Computed values

## ZnCoRhO4 (space group No. 74), (001)-oriented surface, no spin
r²SCAN results
remark: may be polar
E_surf: 1.99 J/m2

## elpasolite K2NaFeF6, (110)-oriented surface
r²SCAN results
E_surf: 0.50 J/m2

## alpha-Mg3Sb2, (10-11)-oriented surface
r²SCAN results
E_surf: 0.57 J/m2

## TlCu3In6SiTe13 (space group No. 1), (010)-oriented surface
r2SCAN+rVV10 results
E_surf: 0.34 J/m2

## MgSiAs2 (space group No. 21), (701)-oriented surface
r²SCAN results
E_surf: 0.70 J/m2

## Bi2O2ICl (space group No. 129), (001)-oriented surface, another cut
r2SCAN+rVV10 results
E_surf: 0.23 J/m2

## LiAl2NbN4 (space group No. 31), (110)-oriented surface
r²SCAN results
E_surf: 1.57 J/m2

## CoSbS (space group Pbca), (010) surface, no spin
r²SCAN results
E_surf: 0.89 J/m2

## Pt5Al2O4 (space group R-3m), (01-15) surface
r²SCAN results
E_surf: 1.54 J/m2

## PdCdAs (space group No. 139), (110)-oriented surface
r²SCAN results
E_surf: 0.74 J/m2

## Zr4WGe3 (space group No. 162), (2-1-12)-oriented surface
r²SCAN results
E_surf: 1.96 J/m2

## (NO)(PF6) (space group R3), (41-50) surface
r2SCAN+rVV10 results
remark: perhaps lowered by a distortion
E_surf: 0.16 J/m2

## Li5Pd2As (space group P4/mmm), (001) surface, another cut
r²SCAN results
E_surf: 0.56 J/m2

## Ag5Ta3F20 (space group Cmm2), (112) surface
r²SCAN results
remark: perhaps lowered by a distortion
E_surf: 0.16 J/m2

## Ag3PS4 (space group I-42m), (001) surface
r²SCAN results
E_surf: 0.27 J/m2

## Bi2Sn2O7 (space group P212121), (111) surface
r²SCAN results
remark: perhaps lowered by a distortion
E_surf: 1.17 J/m2

## Cs2TlSb7 (space group No. 2), (1-20)-oriented surface
r2SCAN+rVV10 results
E_surf: 0.20 J/m2

## YGaC3 (space group No. 191), (0001)-oriented surface
r²SCAN results
E_surf: 0.72 J/m2

## Mg4HgCd2ZnSb16 (space group No. 1), (100)-oriented surface
r2SCAN+rVV10 results
E_surf: 0.32 J/m2

## Ba2BiCdO6 (space group No. 87), (101)-oriented surface
r²SCAN results
E_surf: 0.43 J/m2

## Mg2Mo3O8 (space group P63mc), (10-12) surface
r2SCAN+U results
remark: may be polar
E_surf: 1.51 J/m2

## Sm4TaN5 (space group No. 12), (31-2)-oriented surface
r²SCAN results
E_surf: 0.95 J/m2

## Ti2MoSi (space group Ama2), (122) surface
r²SCAN results
E_surf: 2.22 J/m2

## Cu5S2Cl3 (space group No. 5), (211)-oriented surface
r²SCAN results
E_surf: 0.25 J/m2

## TiV11Ga3Si (space group No. 8), (31-2)-oriented surface
PBEsol results
E_surf: 2.51 J/m2

## ScZrPd6 (space group No. 225), (100)-oriented surface
r²SCAN results
E_surf: 2.00 J/m2

## NiNb2O6 (space group No. 136), (100)-oriented surface
r2SCAN+U results
E_surf: 1.09 J/m2

## Mg2TiO3 (space group No. 2), (1-11)-oriented surface
r²SCAN results
E_surf: 1.55 J/m2

## MgPdSn (space group No. 166), (01-18)-oriented surface
r²SCAN results
E_surf: 0.97 J/m2

## FeCo6Cu (space group No. 225), (110)-oriented surface
r²SCAN results
E_surf: 2.51 J/m2

## CoAl(BO3)2 (space group No. 148), (2-1-16)-oriented surface, no spin
r²SCAN results
E_surf: 1.91 J/m2

## Na2LiTaNb2O6 (space group No. 160), (01-12)-oriented surface
r²SCAN results
remark: may be polar
E_surf: 1.74 J/m2